{"formula": "tetragonal intermetallic Ti3RuPd4", "sg": "P4/mmm", "case": "Pt atom occupying a Pd lattice site (next to 8 Pd, 1 Ru and 5 Ti), 1 out of 16", "xc": "BEEF-vdW", "near-Fermi-level density of states (DOS, window half-width ≈ 0.4 eV) [states/eV per atom]": 0.584}
{"formula": "hexagonal intermetallic Co2Al5", "sg": "P63/mmc", "case": "Sn atom occupying an Al lattice site (next to 10 Al and 3 Co), 1 out of 20", "xc": "r2SCAN+rVV10", "near-Fermi-level density of states (DOS, window half-width ≈ 0.4 eV) [states/eV per atom]": 0.262}
{"formula": "D022 niobium trialuminide", "case": "Na atom occupying an Al lattice site (site 2 of 2), Na doping level: 3.7%", "xc": "HSE06", "near-Fermi-level density of states (DOS, window half-width ≈ 0.4 eV) [states/eV per atom]": 0.236}
{"formula": "triclinic copper niobium oxide Cu3Nb2O8", "sg": "P-1", "case": "Au atom occupying a Cu lattice site (site 1 of 2), 1 out of 6", "xc": "PBEsol", "remark": "not the ground state; doubtful: two programs disagree under PBEsol", "near-Fermi-level density of states (DOS, window half-width ≈ 0.4 eV) [states/eV per atom]": 0.239, "electron spin polarization in an energy window around EF [%]": -59.72, "total spin magnetic moment of the cell [μ_B]": 3.999}
{"formula": "tetragonal intermetallic Y4RuPt3", "sg": "P4/mmm", "xc": "r2SCAN+SOC", "near-Fermi-level density of states (DOS, window half-width ≈ 0.4 eV) [states/eV per atom]": 0.431}
{"formula": "WC-type tantalum mononitride", "case": "Ir atom occupying a Ta lattice site, 1 out of 18", "xc": "v2-sregTM", "near-Fermi-level density of states (DOS, window half-width ≈ 0.4 eV) [states/eV per atom]": 0.086}
{"formula": "cubic gold tin antimonide AuSnSb", "sg": "F-43m", "case": "neutral Au self-interstitial, 24-atom simulation cell", "xc": "r2SCAN+D3(BJ)", "near-Fermi-level density of states (DOS, window half-width ≈ 0.4 eV) [states/eV per atom]": 0.348}
{"formula": "Sc5N4", "sg": "R-3m", "xc": "PBEsol", "near-Fermi-level density of states (DOS, window half-width ≈ 0.4 eV) [states/eV per atom]": 0.299}
{"formula": "hexagonal intermetallic Sr2Cu3Al6", "sg": "P-62m", "xc": "HSEsol+SOC", "remark": "doubtful", "near-Fermi-level density of states (DOS, window half-width ≈ 0.4 eV) [states/eV per atom]": 0.323}
{"formula": "ScNiZn4", "sg": "Pmma", "xc": "r2SCAN+rVV10", "near-Fermi-level density of states (DOS, window half-width ≈ 0.4 eV) [states/eV per atom]": 0.454}
{"formula": "orthorhombic intermetallic MgLa2Zn4In3", "sg": "C222", "case": "Au atom occupying an In lattice site (4-fold site), 1 out of 9", "xc": "r2SCAN+SOC", "near-Fermi-level density of states (DOS, window half-width ≈ 0.4 eV) [states/eV per atom]": 0.427}
{"formula": "tetragonal intermetallic BaZn2Ga6", "sg": "P4/mmm", "xc": "PBEsol+D3(BJ)", "remark": "doubtful", "near-Fermi-level density of states (DOS, window half-width ≈ 0.4 eV) [states/eV per atom]": 0.348}